Computed values

r²SCAN gives orthorhombic HfP2 (hafnium diphosphide) (Pnma, orthorhombic) a net magnetization of 0.00 μ_B/atom.
r²SCAN predicts that LaNi2H4 (P6/mmm) (remark: the magnetic order is undecided) has a net magnetization of 0.13 μ_B/atom.